compound; space group; system; functional; reflectance difference between polarizations at 1550 nm [points]
Cd6K4As5; I4/mmm, #139; wavelength: 1550, thickness: 10; r²SCAN; 30